DFT results

We ran r²SCAN on CuPt-ordered Ga0.5Al0.5As and found that its heat of formation is -0.54 eV/atom.
We ran r2SCAN0 on Y8Si7O28S (Cm) and found that its heat of formation is -3.40 eV/atom.
When Pd2CuSn (Pmma) is calculated with r²SCAN, the heat of formation is -0.32 eV/atom.
When hexagonal MnPtGa (P63/mmc) is calculated with r²SCAN, the heat of formation is -0.66 eV/atom.
We ran r²SCAN on OsReNb2 (Fm-3m) and found that its heat of formation is -0.29 eV/atom.
We ran r²SCAN on Os3Si (P4/mmm) and found that its heat of formation is -0.05 eV/atom.
We ran r2SCAN+rVV10 on BaYIn2 (P4/mmm) and found that its heat of formation is -0.59 eV/atom.
When Bi16Al31FeP16 (C2) is calculated with r2SCAN+rVV10, the heat of formation is -0.27 eV/atom.
We ran r2SCANh on Bi7ScGe6O24 (R3) and found that its heat of formation is -1.73 eV/atom.
We ran HSE06 on Nb2MgO4 (Pbcm) and found that its heat of formation is -2.59 eV/atom.
We ran r2SCAN+rVV10 on InZnAsTe (R3m) and found that its heat of formation is -0.44 eV/atom.
We ran r²SCAN on Au3Y7 (P63mc) and found that its heat of formation is -0.60 eV/atom.
We ran r2SCAN+rVV10 on Pt2AgSe3 (P-3m1) and found that its heat of formation is -0.36 eV/atom.
We ran PBEsol on Ti2HfN2 (Immm) and found that its heat of formation is -1.68 eV/atom.
When RuSc5 (C2/m) is calculated with r2SCAN+rVV10, the heat of formation is -0.21 eV/atom.
We ran r²SCAN on Ba8Zn7PtC8O24F16 (P-6) (no spin) and found that its heat of formation is -2.49 eV/atom.
We ran r²SCAN on Zr3TiCu2 (Fd-3m) and found that its heat of formation is -0.08 eV/atom.
When α-bismuth selenide is calculated with r2SCAN+rVV10, the heat of formation is -0.44 eV/atom. When it is measured, the formation enthalpy is -139.95 kJ/mol.
When GaSiO3 (C2/c) is calculated with r2SCAN+rVV10, the heat of formation is -2.37 eV/atom.
When Fe3Sb2O4Br4 (Cmce) is calculated with r2SCAN+U+rVV10, the heat of formation is -1.22 eV/atom.
When Ho2CaO4 (Fd-3m) is calculated with HSE06, the heat of formation is -3.49 eV/atom.
When BaFeTeO6 (C2) is calculated with r2SCANh, the heat of formation is -1.79 eV/atom.
We ran r²SCAN on YRhGe (Pnma) and found that its heat of formation is -1.06 eV/atom.
We ran r²SCAN on Al4RhBa (Pmma) and found that its heat of formation is -0.58 eV/atom.